First-principles data

r2SCAN meta-GGA run on NaLa₃CdO₆ (space group R-3c, No. 167), elements: metals finished: minimum site-exchange energy of two unlike atoms = 0.34 eV
r2SCAN meta-GGA run on Ba₄TiO₆ (space group I4/mmm, No. 139) finished: shear elastic modulus = 49 GPa, Young's modulus (Y) = 126 GPa
r2SCAN meta-GGA run on Rb₂Ir₃Ge₂As (space group Cmcm, No. 63) finished: shear elastic modulus = 27 GPa, Young's modulus (Y) = 68 GPa
r2SCAN meta-GGA run on AgHg2BS4 (space group Pmn21), (110) surface finished: E_vac − E_VBM = 5.97 eV